crystal	space group	system	functional	remark	ΔEf [eV/atom]
Sr5Bi2OS	P4/mmm	-	PBEsol+D3(BJ)	doubtful: it includes the strain energy of another functional's geometry	-1.67
ordered Si₀.₇₅Ge₀.₂₅O₂	No. 121	-	LDA	doubtful: it includes the strain energy of another functional's geometry	-2.56
AgSbSe	No. 62	-	PET-OMat-S (machine-learned potential)	-	-0.11
Cu₅FCl₄	No. 139	-	r²SCAN	-	-0.52
CdHgZn2Te4	Pm	-	PET-OMat-S (machine-learned potential)	-	-0.37
Fe-Co-Pt compound Fe₉Co₂Pt	No. 123	-	SevenNet-0 (machine-learned potential)	doubtful: it relaxed to a cell whose proportions differ from the given one's by over 8%	-0.13
scandium palladium silicide (ScPd₆Si₂)	No. 189	-	r2SCAN+rVV10	-	-0.63
MnGeSe₄	No. 12	spins ferromagnetic	rVV10	-	-0.28